Computed values

formula	system	method	remark	result
unsupported 5-cation-layer ZrO₂ (111) slab cleaved from the centrosymmetric orthorhombic Pbcn phase	bare slab, Miller indices for a 5.0 × 5.6 × 5.2 Å cell	r2SCAN+rVV10	not checked against measurements; the Pbcn crystal isn't quite a minimum; it may have no barrier to the lower form; only metastable	mean bond length in cation plane 1 from each surface, averaged over both sides 2.066 Å; mean bond length in cation plane 2 from each surface, averaged over both sides 2.096 Å; mean bond length in cation plane 3 from each surface, averaged over both sides 2.095 Å
free-standing HfO₂ slab (parent phase: polar orthorhombic Pca21, orientation: (110), cation layers: 7)	polar axis [001], no adsorbates	r2SCAN+rVV10	not checked against measurements	bond length averaged over cation layer 1 counting inward from the surface with the higher vacuum level E_vac 2.034 Å; bond length averaged over cation layer 2 counting inward from the surface with the higher vacuum level E_vac 2.132 Å; bond length averaged over cation layer 3 counting inward from the surface with the higher vacuum level E_vac 2.130 Å; bond length averaged over cation layer 4 counting inward from the surface with the higher vacuum level E_vac 2.132 Å; bond length averaged over cation layer 5 counting inward from the surface with the higher vacuum level E_vac 2.126 Å; bond length averaged over cation layer 6 counting inward from the surface with the higher vacuum level E_vac 2.126 Å
freestanding Hf₀.₅Zr₀.₅O₂ membrane with (001) faces and 5 cation layers, derived from the monoclinic P21/c polymorph	Hf and Zr alternating from plane to plane, clean and uncapped	r2SCAN+rVV10	not checked against measurements	bond length averaged over cation layer 1 counting inward from the surface with the higher vacuum level E_vac 2.059 Å; bond length averaged over cation layer 2 counting inward from the surface with the higher vacuum level E_vac 2.121 Å; bond length averaged over cation layer 3 counting inward from the surface with the higher vacuum level E_vac 2.126 Å; bond length averaged over cation layer 4 counting inward from the surface with the higher vacuum level E_vac 2.119 Å; bond length averaged over cation layer 5 counting inward from the surface with the higher vacuum level E_vac 2.060 Å
free-standing (100) film of 3 cation layers cut from body-centred tetragonal (P42/mnm) GaN	bare slab, Miller indices for a 5.5 × 5.5 × 3.2 Å cell	r2SCAN+rVV10	not checked against measurements	mean bond length in cation plane 1 from each surface, averaged over both sides 1.892 Å; mean bond length in cation plane 2 from each surface, averaged over both sides 1.934 Å
unsupported 8-cation-layer slab model of the (0001) surface of α-Al₂O₃ (corundum, R-3c)	indices for (a, b, c) = (4.8, 4.8, 13.0) Å, 3 H₂O(ads) per 20 Å² on each side	r2SCAN+rVV10	not checked against measurements	mean bond length in cation plane 1 from each surface, averaged over both sides 1.885 Å; mean bond length in cation plane 2 from each surface, averaged over both sides 1.906 Å; mean bond length in cation plane 3 from each surface, averaged over both sides 1.899 Å; mean bond length in cation plane 4 from each surface, averaged over both sides 1.898 Å
(0001) slab in vacuum with 4 cation layers cleaved from bulk wurtzite AlN (space group P6_3mc)	2×2 slab, F⁻ on the positive side and H⁺ on the negative side, each at a coverage of 3 per 33 Å²	r2SCAN+rVV10	not checked against measurements	average bond length d_avg in cation layer 1 counted from the face on the positive side of the polarization 1.854 Å; average bond length d_avg in cation layer 2 counted from the face on the positive side of the polarization 1.892 Å; average bond length d_avg in cation layer 3 counted from the face on the positive side of the polarization 1.890 Å; average bond length d_avg in cation layer 4 counted from the face on the positive side of the polarization 1.876 Å
freestanding Ga₂O₃ membrane with (001) faces and 5 cation layers, taken from the β polymorph (C2/m)	bare slab, Miller indices for a 12.2 × 3.0 × 5.8 Å cell	r2SCAN+rVV10	not checked against measurements	bond length averaged over cation layer 1 counting inward from the surface with the higher vacuum level E_vac 1.867 Å; bond length averaged over cation layer 2 counting inward from the surface with the higher vacuum level E_vac 1.913 Å; bond length averaged over cation layer 3 counting inward from the surface with the higher vacuum level E_vac 1.932 Å; bond length averaged over cation layer 4 counting inward from the surface with the higher vacuum level E_vac 1.881 Å; bond length averaged over cation layer 5 counting inward from the surface with the higher vacuum level E_vac 1.857 Å
a free-standing (100) film of 6 cation layers cut from rutile (P42/mnm) TiO2	at -2% biaxial strain, bare	r2SCAN+rVV10	not checked against measurements	mean bond length in cation plane 1 from each surface, averaged over both sides 1.879 Å; mean bond length in cation plane 2 from each surface, averaged over both sides 1.931 Å; mean bond length in cation plane 3 from each surface, averaged over both sides 1.940 Å
free-standing (10-11) film of 8 cation layers cut from hexagonal (P-3m1) La2O3	bare slab, Miller indices for a 3.9 × 3.9 × 6.1 Å cell	r2SCAN+rVV10	not checked against measurements	mean bond length in cation plane 1 from each surface, averaged over both sides 2.367 Å; mean bond length in cation plane 2 from each surface, averaged over both sides 2.453 Å; mean bond length in cation plane 3 from each surface, averaged over both sides 2.434 Å; mean bond length in cation plane 4 from each surface, averaged over both sides 2.452 Å